DFT results

We ran MACE-MPA-0 (machine-learned potential) on monoclinic HfTi2CrC4 (#12) and found that its softest optical mode frequency at q = 0 (negative if unstable) is 119.4 cm-1.
When Ti2RuNi2Al5 (P4/mmm) is calculated with PET-OMat-S (machine-learned potential), the softest optical mode frequency at q = 0 (negative if unstable) is 90.15 cm-1.
When trigonal SrRuTeO6 (#149) is calculated with N12, the softest optical mode frequency at q = 0 (negative if unstable) is 124.6 cm-1.
When hexagonal LiAl2B6 (#191) is calculated with PBEsol, the softest optical mode frequency at q = 0 (negative if unstable) is 270.5 cm-1.
We ran PBEsol on orthorhombic CrMnIrNi (#47) (remark: not the ground state; doubtful) and found that its softest optical mode frequency at q = 0 (negative if unstable) is -37.09 cm-1.
We ran MACE-MPA-0 (machine-learned potential) on InGa6As7 (R3m) and found that its softest optical mode frequency at q = 0 (negative if unstable) is 28.63 cm-1.
When tetragonal Ru2AgNiAl4 (#99) is calculated with PET-OMat-S (machine-learned potential), the softest optical mode frequency at q = 0 (negative if unstable) is 68.38 cm-1.
When rhombohedral Sn7Ge6Si (#160) is calculated with PET-MAD-S 1.6 (machine-learned potential), the softest optical mode frequency at q = 0 (negative if unstable) is 24.89 cm-1.
When orthorhombic CsInHgSe2 (#67) is calculated with MACE-MPA-0 (machine-learned potential), the softest optical mode frequency at q = 0 (negative if unstable) is -46.43 cm-1.
When rhombohedral V4Nb (#166) is calculated with MACE-MPA-0 (machine-learned potential), the softest optical mode frequency at q = 0 (negative if unstable) is 181.2 cm-1.
We ran PET-OMAD-S+D3(BJ) (machine-learned potential) on monoclinic C32H16O6 (#14) (at 3 GPa) and found that its softest optical mode frequency at q = 0 (negative if unstable) is 20.70 cm-1.
We ran MACE-MPA-0+D3(BJ) (machine-learned potential) on rhombohedral Bi3InS6 (#160) and found that its softest optical mode frequency at q = 0 (negative if unstable) is 18.73 cm-1.
When trigonal Rb2LiCrH6 (#164) is calculated with WC, the softest optical mode frequency at q = 0 (negative if unstable) is 54.79 cm-1.
We ran CHGNet 0.3.0+D3(BJ) (machine-learned potential) on monoclinic C4H11NO2 (#14) and found that its softest optical mode frequency at q = 0 (negative if unstable) is 46.92 cm-1.
When monoclinic Sc6ZrTiO2 (#8) is calculated with MACE-MPA-0 (machine-learned potential), the softest optical mode frequency at q = 0 (negative if unstable) is 113.6 cm-1.
When Rh3Ni3Ru2Al8 (P4mm) is calculated with PET-OMat-S (machine-learned potential), the softest optical mode frequency at q = 0 (negative if unstable) is 99.79 cm-1.
We ran PBEsol on rhombohedral V2WMn2 (#166) and found that its softest optical mode frequency at q = 0 (negative if unstable) is 212.3 cm-1.
When tetragonal RhNi6Au (#123) is calculated with PET-OMat-S (machine-learned potential), the softest optical mode frequency at q = 0 (negative if unstable) is 100.7 cm-1.
When tetragonal Ti2Ru2CoCuAl2 (#115) is calculated with LDA, the softest optical mode frequency at q = 0 (negative if unstable) is 145.9 cm-1.
When cubic CrFeRhGe (#216) is calculated with MACE-MPA-0 (machine-learned potential), the softest optical mode frequency at q = 0 (negative if unstable) is 162.3 cm-1.
When 4H-GeC (P63mc) (-3% uniaxial strain along [0001]) is calculated with r2SCAN+D3(BJ)-ATM, the softest optical mode frequency at q = 0 (negative if unstable) is 122.6 cm-1, the mean high-frequency relative permittivity is 7.421, the orientationally averaged refractive index in the long-wavelength limit is 2.724 and the refractive index difference ne − no is -0.038.
We ran rVV10 on triclinic CH3F2NOS (#2) (at 2 GPa) and found that its softest optical mode frequency at q = 0 (negative if unstable) is 40.35 cm-1.
When monoclinic Ag4SnSiS6 (#8) is calculated with PET-OMat-S (machine-learned potential), the softest optical mode frequency at q = 0 (negative if unstable) is 28.61 cm-1.
When orthorhombic C4H6N2Te2Ge (#59) (at 1 GPa) is calculated with r2SCAN+D3(BJ), the softest optical mode frequency at q = 0 (negative if unstable) is 22.63 cm-1.